Calculated properties

## monoclinic PdAuSe₄ [P2/m, No. 10]
r²SCAN results
remark: metallic, and in good metals electrons carry most of the heat
bulk over shear modulus: 1.74
longitudinal sound speed: 2.90 km/s
transverse sound speed: 1.65 km/s
mean sound speed: 1.84 km/s
Debye temperature: 193 K
minimum lattice thermal conductivity: 0.43 W/(m K)

## YAgO [Cmce]
r²SCAN results
remark: metallic, and in good metals electrons carry most of the heat
bulk over shear modulus: 2.84
longitudinal sound speed: 4.26 km/s
transverse sound speed: 2.08 km/s
mean sound speed: 2.34 km/s
Debye temperature: 264 K
minimum lattice thermal conductivity: 0.67 W/(m K)

## AgInGeS4 [I-4]
r²SCAN results
bulk over shear modulus: 1.87
longitudinal sound speed: 3.75 km/s
transverse sound speed: 2.10 km/s
mean sound speed: 2.33 km/s
Debye temperature: 243 K
minimum lattice thermal conductivity: 0.54 W/(m K)

## orthorhombic AgCrHfSe₄ [Imma, No. 74]
r²SCAN results
bulk over shear modulus: 3.14
longitudinal sound speed: 3.86 km/s
transverse sound speed: 1.83 km/s
mean sound speed: 2.06 km/s
Debye temperature: 213 K
minimum lattice thermal conductivity: 0.51 W/(m K)

## LaYSc3 [C2/m]
r²SCAN results
remark: metallic, and in good metals electrons carry most of the heat
bulk over shear modulus: 2.48
longitudinal sound speed: 3.98 km/s
transverse sound speed: 2.04 km/s
mean sound speed: 2.28 km/s
Debye temperature: 222 K
minimum lattice thermal conductivity: 0.48 W/(m K)

## AuGaAl [F-43m]
r²SCAN results
remark: metallic, and in good metals electrons carry most of the heat
bulk over shear modulus: 3.57
longitudinal sound speed: 4.13 km/s
transverse sound speed: 1.86 km/s
mean sound speed: 2.10 km/s
Debye temperature: 238 K
minimum lattice thermal conductivity: 0.63 W/(m K)

## rhombohedral PtIrTe₆ [R3̄, No. 148]
r²SCAN+rVV10 results
remark: metallic, and in good metals electrons carry most of the heat
bulk over shear modulus: 2.19
longitudinal sound speed: 3.68 km/s
transverse sound speed: 1.96 km/s
mean sound speed: 2.19 km/s
Debye temperature: 223 K
minimum lattice thermal conductivity: 0.49 W/(m K)

## Y3AsSe2 [Immm]
r²SCAN results
remark: metallic, and in good metals electrons carry most of the heat
bulk over shear modulus: 1.69
longitudinal sound speed: 5.05 km/s
transverse sound speed: 2.90 km/s
mean sound speed: 3.22 km/s
Debye temperature: 332 K
minimum lattice thermal conductivity: 0.72 W/(m K)